Computed values

Crystal  Case  Functional  Remark  Result
bare Si(100), with buckled dimers (p(2×2))  I atom (in H2ISi; bonded to Si, and to Si of the surface) of reacted SiH2I2 (split into H2ISi (on Si) and I (on Si)), coverage 0.85 per nm²  r²SCAN+rVV10  other products may be lower  bond length I-Si 2.56 Å; bond length I-Si (to the surface) 2.78 Å; height above the adsorbate-free surface's top heavy atom 1.9 Å
H/Ru(0001) (1 ML, fcc hollow)  I atom (in I3Si; bonded to Si; one of 3 alike) of reacted SiI4 (split into I3Si (on Ru) and I (on Ru)), adsorbed at a surface density of 0.99 × 10¹⁴ per cm²  r²SCAN+rVV10  other products may be lower  bond length I-Si 2.51 Å; height above the adsorbate-free surface's top heavy atom 3.7 Å
bare NiSi (010) substrate (Pnma axes, b < a, c)  I atom (in I2Si; bonded to Si, and to Ni of the surface; one of 2 alike) of reacted SiI4 (split into I2Si (on Ni and Si) and 2 × I (on Ni and Si)), adsorbed at a surface density of 0.89 × 10¹⁴ per cm²  r²SCAN+rVV10  the thin slab distorts; the surface is metastable, as it has a lower form; other products may be lower  bond length I-Si 2.59 Å; bond length I-Ni (to the surface) 2.73 Å; height above the adsorbate-free surface's top heavy atom 2.7 Å
α-cristobalite SiO2 (101) with silanol number αOH = 4.9 nm⁻² (single silanols)  I atom (in H2ISi; bonded to Si; accepting an H bond from O) of the adsorbed product of the step O-H* + SiH2I2 → O-SiH2I* + HI, adsorbed at a surface density of 0.61 × 10¹⁴ per cm²  r²SCAN+rVV10  the product may have lower forms  bond length I-Si 2.47 Å; hydrogen-bond length from H to its acceptor (accepted from O) 2.81 Å; height above the adsorbate-free surface's top heavy atom 2.5 Å